Simulation summary

compound, symmetry, method, result
L12 Fe3Al, Pm-3m, "r²SCAN, at 300 K with vibrations", equilibrium volume at room temperature (r2SCAN + phonons) 12.23 A^3/atom
ordered Ag2Se2.5S0.5, "Pmmn, no. 59", r²SCAN, mean atomic volume 23.8 A^3/atom
Sr4Zn, Cmcm, r²SCAN, magnetic moment 0.00 μB per atom
Ir1 Mo3, "Pm-3n, no. 223", r²SCAN, Fermi velocity (RMS average) 3.27 10⁵ m/s; Drude plasma frequency for E ∥ a 4.46 eV; intraband plasma frequency for b-axis polarisation 4.46 eV; ωp (E ∥ c) 4.46 eV